{"formula": "scandium titanium nitride ScTi4N5", "sg": "Immm", "case": "(0 1 1) surface plane, a half-occupied layer of N termination above Ti, N, Ti, N and Sc", "xc": "r²SCAN", "work function φ [eV]": 3.55}
{"formula": "Cs2NaCoCl6", "sg": "Immm", "case": "Na migration by the vacancy mechanism, charge: 1, path: the easiest that leads in all three directions", "xc": "r2SCAN+U+rVV10 on a learned potential's paths", "activation energy for migration in all three dimensions [eV]": 1.27}
{"formula": "zincblende magnesium sulphide", "case": "electron trapped by its own lattice distortion", "xc": "r²SCAN", "remark": "no self-trapped carrier was found", "energy gain upon self-trapping [eV]": 0.00}
{"formula": "silver iron vanadium oxide AgFeV2O7", "sg": "P-1", "case": "(1 0 0) surface plane, O termination above O and AgFe, from the bulk band edges", "xc": "HSE06", "IP [eV]": 7.70}
{"formula": "magnesium tantalum oxide Mg3Ta6O11", "sg": "P-3m1", "case": "(01-11) surface plane, a half-occupied layer of Mg termination above Ta, from the bulk band edges", "xc": "HSE06", "IP [eV]": 2.96}
{"formula": "lithium tantalum oxide Li7TaO6", "sg": "R3", "case": "lithium-site magnesium (Mg_Li), Wyckoff position 3a at (0, 0, 0), chemical potentials most favourable to the defect", "xc": "r2SCAN with HSE06 band edges", "remark": "further charges may be stable", "formation energy in the +1 charge state with the Fermi level at the valence band maximum [eV]": -3.63, "formation energy in the 0 charge state with the Fermi level at the valence band maximum [eV]": 1.06}
{"formula": "zincite (zinc(II) oxide)", "case": "zinc-site iridium (Ir_Zn), at the chemical potential limit most favorable to the defect", "xc": "r2SCAN with HSE06 band edges", "remark": "further charges may be stable", "defect formation energy at mid-gap [eV]": 2.74}
{"formula": "YSnF7", "sg": "P21/c", "case": "S on F's site, site 4e at 0.02 0.74 0.95", "xc": "r2SCAN with HSE06 band edges", "remark": "further charges may be stable", "no. of unpaired e⁻ (charge +3)": 0.00, "no. of unpaired e⁻ (charge +2)": 1, "no. of unpaired e⁻ (charge +1)": 0.00, "no. of unpaired e⁻ (charge 0)": 1, "no. of unpaired e⁻ (charge -1)": 0.00}
{"formula": "KNiGa2(PO4)3·2H2O", "sg": "C2/c", "case": "(20-1) surface, ending in O over O, O and O", "xc": "r2SCAN+U", "surface formation energy [J/m2]": 0.51}
{"formula": "CuNi9O10", "sg": "P-1", "case": "(10-3) surface, ending in CuNi9O10 over CuNi9O10", "xc": "r2SCAN+U", "depth of empty surface states below the conduction band minimum [eV]": 0.34, "directionally averaged tensile surface stress [N/m]": 4.1}
{"formula": "CaHfSiO5", "sg": "C2/c", "case": "(100) surface, ending in O over O and CaHfSiO", "xc": "r²SCAN", "offset of occupied surface levels above the VB edge [eV]": 0.58, "depth of empty surface states below the conduction band minimum [eV]": 0.16, "directionally averaged tensile surface stress [N/m]": 2.3}
{"formula": "tin niobium selenide SnNb5Se8", "sg": "C2/m", "case": "(3 1 -3) surface plane, Nb (out of NbSe2) termination above Se, Se, 2 Se (out of NbSe2) and SnNb3", "xc": "r²SCAN", "surface formation energy [J/m2]": 0.64}